First-principles data

Y<sub>2</sub>Co<sub>4</sub>Ge<sub>3</sub>P (P4mm, no. 99) was studied in DFT (r2SCAN), where its first-neighbor distance r(Co–P) equals 2.21 angstrom, its first-neighbor distance r(Co–Ge) equals 2.31 angstrom, its first-neighbor distance r(Y–Co) equals 3.00 angstrom and its first-neighbor distance r(Y–Ge) equals 3.05 angstrom.

Within r2SCAN+U+rVV10, NaCa2TiCl8 (P2/m) is found to have a hole mass m<sub>h</sub> at 5 degrees from [10−1] of 50 m0.

Fe<sub>4</sub>Ta<sub>2</sub>O<sub>9</sub> (Cc, no. 9) was studied in r2SCAN+U, where its theoretical minimum direct band gap equals 2.48 eV and its theoretical SOC-corrected band gap equals 2.45 eV.

Within DFT (r2SCAN), Sc<sub>3</sub>Ag (Imma, no. 74) is found to have an average volume per atom of 22.2 Å^3/atom.

Cu<sub>5</sub>Au<sub>4</sub>Ga (P-1, no. 2) was studied in DFT (r2SCAN), where its average Cu Bader charge equals 0.26 e, its average Au Bader charge equals -0.48 e and its average Ga Bader charge equals 0.63 e.

CsAgNiF<sub>5</sub> (Imma, no. 74) was studied in hybrid DFT (HSE06), where its theoretical E<sub>g</sub> equals 2.01 eV.

Within DFT (r2SCAN), Ba<sub>2</sub>MnPd<sub>3</sub>As<sub>4</sub> (P-4m2, no. 115) is found to have a mean Ba Bader volume of 24.6 Å^3, a mean Mn Bader volume of 14.4 Å^3, a mean Pd Bader volume of 20.1 Å^3 and a mean As Bader volume of 22.5 Å^3.

Within r2SCAN+rVV10, InSbSe<sub>2</sub> (R-3m, no. 166) is found to have a wavelength of the reflectance dip of 400 nm and a reflectivity at the dip wavelength of 60 %.